DFT results

monoclinic HfO2 in P21/c, complex of Nb incorporated on the Hf sublattice and the F interstitial by PBE0 (remark: Nb_Hf–F_i can rearrange into a lower defect; F_i can rearrange into a lower defect) -> Eb ((Nb_Hf–F_i) (q = 0) from Nb_Hf (q = +1) + F_i (q = -1), > 0 is attractive) 0.32 eV, Eb ((Nb_Hf–F_i) (q = -1) from Nb_Hf (q = 0) + F_i (q = -1), > 0 is attractive) 0.12 eV, Eb ((Nb_Hf–F_i) (q = -2) from Nb_Hf (q = -1) + F_i (q = -1), > 0 is attractive) -0.02 eV
monoclinic ZrO2 in P21/c, complex of Cl incorporated on the O sublattice and N incorporated on the O sublattice by HSE -> Eb ((Cl_O–N_O) (q = +3) from Cl_O (q = +1) + N_O (q = +2), > 0 is attractive) 0.34 eV, Eb ((Cl_O–N_O) (q = 0) from Cl_O (q = +1) + N_O (q = -1), > 0 is attractive) 0.25 eV, Eb ((Cl_O–N_O) (q = -1) from Cl_O (q = 0) + N_O (q = -1), > 0 is attractive) 0.15 eV
α-GaN, complex of Be incorporated on the Ga sublattice and Cd incorporated on the Ga sublattice by HSE -> Eb (EF = Ev + Eg/2, > 0 is attractive) -0.37 eV, Eb (n-type limit, EF = Ec, > 0 is attractive) -0.37 eV, Eb (neutral defects, > 0 is attractive) 0.38 eV
InGaZnO4 in P2/m, Sn on Ga's site next to interstitial H, an ordered alloy by HSE -> Eb (p-type limit, EF = Ev, > 0 is attractive) -0.44 eV, Eb (EF = Ev + Eg/2, > 0 is attractive) -0.44 eV, Eb (n-type limit, EF = Ec, > 0 is attractive) -0.17 eV, Eb (neutral defects, > 0 is attractive) -0.17 eV
CaF2 in Fm-3m, vacancy of Ca next to a vacancy of Ca by HSE (remark: the host may rearrange around v_Ca–v_Ca(-2)) -> Eb ((V_Ca–V_Ca) (q = -2) from V_Ca (q = -1) + V_Ca (q = -1), > 0 is attractive) 1.28 eV
α-Al2O3 in R-3c, C on Al's site next to a vacancy of O by HSE (remark: C_Al–v_O(-4) can rearrange into a lower defect; C_Al–v_O(-4) may not be converged; C_Al–v_O can rearrange into a lower defect; the host may rearrange around C_Al–v_O(-4); the host may rearrange around C_Al(-3)) -> Eb (n-type limit, EF = Ec, > 0 is attractive) 1.93 eV
beta-Si3N4, complex of Al incorporated on the Si sublattice and the O interstitial by HSE (remark: the host may rearrange around Al_Si–O_i(-3); the host may rearrange around O_i(-2)) -> Eb ((Al_Si–O_i) (q = -3) from Al_Si (q = -1) + O_i (q = -2), > 0 is attractive) -0.62 eV
h-BN in P63/mmc, Be on B's site next to a vacancy of B by HSE (remark: Be_B–v_B(-3) may not be converged; Be_B–v_B can rearrange into a lower defect; v_B can rearrange into a lower defect) -> Eb ((Be_B–V_B) (q = -3) from Be_B (q = -1) + V_B (q = -2), > 0 is attractive) -0.98 eV
alpha-quartz SiO2 in P3221, C on Si's site next to interstitial H by HSE -> Eb ((C_Si–H_i) (q = +1) from C_Si (q = 0) + H_i (q = +1), > 0 is attractive) 1.18 eV, Eb ((C_Si–H_i) (q = -1) from C_Si (q = 0) + H_i (q = -1), > 0 is attractive) 1.52 eV
rhombohedral perovskite LaAlO3, complex of Hf incorporated on the Al sublattice and Si incorporated on the Al sublattice by r²SCAN -> Eb ((Hf_Al–Si_Al) (q = +2) from Hf_Al (q = +1) + Si_Al (q = +1), > 0 is attractive) -0.01 eV
orthorhombic N2 O1 Si2 in Cmc21, complex of C incorporated on the N sublattice and a N vacancy by r²SCAN (remark: C_N–v_N can rearrange into a lower defect; v_N(0) can rearrange into a lower defect; v_N can rearrange into a lower defect) -> Eb ((C_N–V_N) (q = -1) from C_N (q = -1) + V_N (q = 0), > 0 is attractive) 0.44 eV
bixbyite In2O3, complex of C incorporated on the O sublattice and Zn incorporated on the In sublattice by HSE (remark: C_O–Zn_In(+5) may not be converged; C_O(+6) may not be converged; the host may rearrange around Zn_In(+1)) -> Eb (Fermi level at the host's own trapped hole's level, > 0 is attractive) 2.60 eV
diamond-cubic Ge in Fd-3m, In on Ge's site next to In on Ge's site by HSE -> Eb ((In_Ge–In_Ge) (q = 0) from In_Ge (q = -1) + In_Ge (q = -1) + 2 h⁺, > 0 is attractive) 0.13 eV, Eb ((In_Ge–In_Ge) (q = -1) from In_Ge (q = -1) + In_Ge (q = -1) + h⁺, > 0 is attractive) -0.14 eV, Eb ((In_Ge–In_Ge) (q = -2) from In_Ge (q = -1) + In_Ge (q = -1), > 0 is attractive) -0.70 eV
monoclinic Hf1 O4 Zr1 in Pc, oxygen–zirconium divacancy, compositionally ordered alloy by HSE (remark: the host may rearrange around v_O–v_Zr(+2); a lower state of v_O–v_Zr(+2) may be missing; v_Zr(0) can rearrange into a lower defect; the host may rearrange around v_Zr(0); v_Zr can rearrange into a lower defect) -> Eb (Fermi level at the host's own trapped hole's level, > 0 is attractive) 1.44 eV
β-Ga2O3 in C2/m, gallium–oxygen divacancy by HSE (remark: a lower state of v_Ga–v_O(+2) may be missing; v_Ga–v_O can rearrange into a lower defect; v_Ga(+2) can rearrange into a lower defect; the host may rearrange around v_Ga(+2); v_Ga can rearrange into a lower defect) -> Eb (Fermi level at the host's own trapped hole's level, > 0 is attractive) 0.56 eV
wurtzite AlN, complex of O incorporated on the N sublattice and Sc incorporated on the Al sublattice by PBE0 -> Eb ((O_N–Sc_Al) (q = +1) from O_N (q = +1) + Sc_Al (q = 0), > 0 is attractive) 0.34 eV, Eb ((O_N–Sc_Al) (q = 0) from O_N (q = 0) + Sc_Al (q = 0), > 0 is attractive) 0.84 eV, Eb ((O_N–Sc_Al) (q = -1) from O_N (q = -1) + Sc_Al (q = 0), > 0 is attractive) 0.66 eV